| Compound | Space group | Functional | Calculated band gap [eV] |
|---|---|---|---|
| BiVC2 | P3m1 | vdW-DF-C09 | 0.0 |